Formula, Space group, Case, Method, Remark, Formation energy [eV]
CdHg₂Zn₃S₆, P3m1, "neutral Hg vacancy (site 1 of 2), 48-atom supercell, referenced to the pure elements", rev-vdW-DF2, doubtful: it includes the strain energy of another functional's geometry, 1.55